B₄V₃ [#71] / r²SCAN / E_form: -0.88 eV atom⁻¹; vs experiment: formation enthalpy -486.6 kJ/mol (298 K)
AsPdSb [#198] / r²SCAN / E_form: -0.34 eV atom⁻¹
GaSn₃ [#122] / r²SCAN+rVV10 / E_form: 0.15 eV atom⁻¹
Ga₅Hg₄KS₆Se₆ [#1] / r²SCAN / E_form: -0.65 eV atom⁻¹